Simulation summary

CrV3Se6 (P-1, no. 2), (03-1) facet, CrV3Se6-terminated, with CrV3Se6 beneath; r2SCAN; outward relaxation of surface Cr atoms relative to the slab center -0.27 Å
ordered In0.5Al0.5Sb (I-42d, no. 122), tin dopant on an indium site; HSE06 (remark: further charges may be stable); (+/0) defect level above the top of the valence band 1.26 eV; (+/0) defect level below the bottom of the conduction band 0.07 eV
BN (F-43m, no. 216), beryllium dopant on a boron site, optimal growth conditions for forming the defect; r2SCAN with HSE06 band edges (remark: further charges may be stable); E_form (E_F at midgap) 0.26 eV
beta-Na2ThF6, (01-11) facet, terminated by half a layer of F, with F and F beneath; r2SCAN; outward relaxation of surface F atoms relative to the slab center -0.10 Å